First-principles data

CO2 (001) surface [No. 136] by r2SCAN → surface formation energy 0.06 J/m^2
NiS [No. 221] by r2SCAN → D_calc 5.18 g/cm³, decomposition energy (negative if stable) 93 meV/atom, cohesive energy per atom 4.20 eV per atom, electronic density of states at the Fermi level N(E_F) 0.51 per eV per atom [experimental value: NiS (phase not stated): density 5500 kg/m³, cohesive energy 189 kcal/mol]
Na2LiAu2 [No. 136] by a learned potential, on a structure that the potential relaxed and DFT didn't → volume after relaxation with a machine-learning interatomic potential instead of DFT 20.80 A^3/atom, MLIP formation energy (MLIP-relaxed structure, no DFT relaxation) -0.194 eV per atom, ΔE_MLIP vs. competing phases (MLIP-relaxed, not DFT-relaxed) 92 meV/atom
Mo2O3 (11-23) surface [No. 167] by r2SCAN → surface formation energy 2.16 J/m^2
K2Cu3Se3 [No. 12] by r2SCAN+rVV10 → rigidity modulus 13 GPa, elastic modulus 34 GPa
CaPbSnTe3 [No. 44] by r2SCAN+rVV10 → total magnetic moment per atom 0.00 μB per atom
KZnN [No. 194] by r2SCAN → rigidity modulus 42 GPa, elastic modulus 105 GPa
LaBN2 (150) surface [No. 36] by r2SCAN+rVV10 → surface formation energy 1.40 J/m^2
FeO [No. 71] by r2SCAN+U (remark: the magnetic order is undecided) → total magnetic moment per atom 0.00 μB per atom
Co5Pt2 (31-1) surface [No. 12] by r2SCAN → E_vac − E_F 5.01 eV
CsRbLa2Si2O8 [No. 4] by HSE06 → calculated energy gap 6.44 eV
CaFeN [No. 123] by r2SCAN → rigidity modulus 61 GPa, elastic modulus 151 GPa
CaNiCo2O6 [No. 148] by DD-r2SCANH → calculated energy gap 2.67 eV
Ba2Hf2(O2)F10 [No. 12] by BSE on r2SCAN → O K-edge linear dichroism 17.24 Mb, redshift of the first oxygen K-edge peak from the conduction band onset by the Bethe-Salpeter equation 5.8 eV
K7Ba5Cu7O12 [No. 12] by r2SCAN+U → rigidity modulus 21 GPa, elastic modulus 56 GPa
B2AsP (100) surface [No. 122] by r2SCAN → surface formation energy 1.83 J/m^2
Zn4Se3S [P-43m] by r2SCANh → V/N 21.9 A^3/atom
HfMo2O8 [No. 148] by r2SCAN+rVV10 → D_calc 4.27 g/cm³, decomposition energy (negative if stable) 68 meV/atom, cohesive energy per atom 6.28 eV per atom
InGeS3 [No. 162] by DD-r2SCANH with spin-orbit coupling → calculated energy gap 2.27 eV
Mg2GeS4 [No. 63] by r2SCAN → rigidity modulus 11 GPa, elastic modulus 30 GPa
CaCeNb2O8 [No. 5] by r2SCAN → total magnetic moment per atom 0.00 μB per atom
KSrLaTe7 [No. 63] by r2SCAN, for the best-conducting or the mean polarisation (remark: above a zero of ε1 at 3.52 eV that is too damped to count) → ħω_p of the lowest plasmon (most conductive polarisation or polarisation average) 13.25 eV
CsHg2AlSe4 (10-12) surface [No. 152] by r2SCAN → surface formation energy 0.25 J/m^2
Li2MgSc4Si8O24 [No. 12] by r2SCAN → calculated energy gap 5.12 eV
Y2O2Te [No. 139] by r2SCAN (remark: without LO-TO splitting) → highest-frequency Γ mode without LO–TO splitting 515 1/cm
AuGaO2 [No. 194] by HSE06 → calculated energy gap 1.07 eV
Ni2Zr3S6 [R3] by r2SCAN+rVV10 → total magnetic moment per atom 0.00 μB per atom
ordered PtHg0.2Zn0.8 (105) surface [No. 123] by r2SCAN → E_vac − E_F 4.97 eV
BaCaTl6 [P4/mmm], (111) surface by r2SCAN → surface formation energy 0.44 J/m^2
La4Ni2HfTiO12 [No. 2] by r2SCAN+U → calculated band gap including spin-orbit coupling 2.21 eV
HfSn3S6 [No. 160] by r2SCAN+rVV10 → V/N 23.6 A^3/atom
NiAs-type MgPo [No. 194] by r2SCAN+rVV10 → κ_L along the highest-κ direction at 300 K (r2SCAN, BTE) 2.86 W m-1 K-1